{"formula": "a shorted capacitor of polar (Pca21) Hf0.5Zr0.5O2 (001) between Si-ended CoSi2(001) electrodes", "case": "8 cation planes thick, ordered alloy, fluorite-type CoSi2 strained to fit the film, abrupt single-domain model, polarization counted from cubic fluorite, with 1/2 O removed for each outermost cation at its top interface, polarized away from the top interface", "xc": "RPBE on r2SCAN+rVV10 geometries", "remark": "not checked against measurements; the electrode is strained by up to 5.1%", "out-of-plane electric field in the film (negative if it opposes the polarization) [MV/cm]": -0.8}
{"formula": "TiN/Al0.67Sc0.33N/TiN stack in short circuit ((0001)-oriented wurtzite film, Ti-terminated (111) electrodes)", "case": "8 cation planes thick, ordered alloy with zigzag chains of the rarer cation, rock-salt TiN strained to fit the film, single domain, with Mg in place of all the outermost cations at its top interface, polarized toward the top interface", "xc": "r2SCAN+rVV10", "remark": "not checked against measurements; the electrode is strained by up to 5.6%; an interface reacted", "out-of-plane electric field in the film (negative if it opposes the polarization) [MV/cm]": 4.0}
{"formula": "a shorted capacitor of polar (Pca21) Hf0.5Zr0.5O2 (001) between N-ended TiN(111) electrodes", "case": "8 cation planes thick, ordered alloy, rock-salt TiN strained to fit the film, abrupt single-domain model, polarization counted from cubic fluorite, with 1 O added for each outermost cation at its top interface, polarized away from the top interface", "xc": "r2SCAN+rVV10", "remark": "not checked against measurements; an electrode reconstructed; sensitive to spin", "out-of-plane electric field in the film (negative if it opposes the polarization) [MV/cm]": 3.3}